Computed values

At the r2SCAN+SOC level, Ag2PtF6 (R-3, rhombohedral) (+2.25% shear strain between [1-100] and [0001]) shows an energy relative to the unstrained cell of 0.231 meV/atom and a shear stress of 0.233 GPa.

At the EAM (force field) level, face-centered cubic palladium (+2.4% uniaxial strain along [110]) shows an energy relative to the unstrained cell of 2.406 meV/atom and a uniaxial stress, positive in tension of 2.038 GPa.

At the r²SCAN level, gallium(II) oxide (Imm2, orthorhombic) (-0.5% uniaxial strain along [010]) shows an energy relative to the unstrained cell of 0.116 meV/atom and a uniaxial stress, positive in tension of -0.497 GPa.

According to r²SCAN, ordered Sn0.125Si0.875 (R3m, rhombohedral) (-3% biaxial strain in the (0001) plane, other dimensions held) has an energy relative to the unstrained cell of 26.98 meV/atom and a mean in-plane stress, positive in tension of -6.910 GPa.

At the vdW-DF3-opt2 level, MgZn4SSe4 (I-4m2, tetragonal) (+2% uniaxial strain along [001], other dimensions held) shows an energy relative to the unstrained cell of 1.600 meV/atom and a uniaxial stress, positive in tension of 1.618 GPa.

According to r²SCAN, silver plumbite (C2/c, monoclinic) (-1.2% biaxial strain in the (010) plane) has an energy relative to the unstrained cell of 1.493 meV/atom and a mean in-plane stress, positive in tension of -1.118 GPa.

At the PBEsol level, lithium niobite (P6_3/mmc, hexagonal) (+2% uniaxial strain along [11-20]) shows an energy relative to the unstrained cell of 4.379 meV/atom and a uniaxial stress, positive in tension of 7.736 GPa.

According to PET-OMat-S (machine-learned potential), Zn6TiO8 (Fm-3m, cubic) (+1.5% uniaxial strain along [111]) has an energy relative to the unstrained cell of 1.225 meV/atom and a uniaxial stress, positive in tension of 2.448 GPa.